Calculated properties

[r2SCAN+rVV10] Bi4Po2O9Br2 (space group P4mm): enthalpy of formation = -1.25 eV per atom
[DFT (r2SCAN)] ScCuSn (space group P6_3mc): enthalpy of formation = -0.59 eV per atom
[DFT (r2SCAN)] Fe3NiP8 (space group P2/m): enthalpy of formation = -0.42 eV per atom
[DFT (r2SCAN)] Ra2ZnReO6 (space group Fm-3m): enthalpy of formation = -2.30 eV per atom
[DFT (r2SCAN)] Sc2HfNi (space group Cmcm): enthalpy of formation = -0.21 eV per atom
[DFT (r2SCAN)] Gd5Rh3 (space group P63/mcm): enthalpy of formation = -0.64 eV per atom
[DFT (r2SCAN)] CaCu4Al (space group Cmmm): enthalpy of formation = -0.21 eV per atom
[DFT (r2SCAN)] Hf3Ni2Rh2As4 (space group Pm): enthalpy of formation = -0.84 eV per atom